Calculated properties

compound & case & theory & density of states within about 0.4 eV of the Fermi energy [states/eV per atom] \\
\hline
NaCl-type InP & hafnium at the indium position (Hf$_{\mathrm{In}}$), 25% Hf & HSE06 & 0.160 \\